Simulation summary

H_O (one H on an O site) in amorphous In-Sn-Zn oxide with In:Sn:Zn = 1:1:1 / DD-PBE0 (remark: a learned potential made the glass; not checked against measurements; some of its traps are shallow in r2SCAN, and may ionise in a larger cell; at some sites another trap is over 1 eV lower) / standard deviation over sites of the transition level (+1/-1): 0.41 eV / standard deviation over sites of the transition level (+1/-1, after any downhill hop at each charge): 0.30 eV
Cl on O's site in amorphous InGaZnO4 (cooled at 270 K/ps) / DD-PBE0 (remark: a learned potential made the glass; not checked against measurements; some of its traps are shallow in r2SCAN, and may ionise in a larger cell) / standard deviation over sites of the transition level (+1/-1): 0.19 eV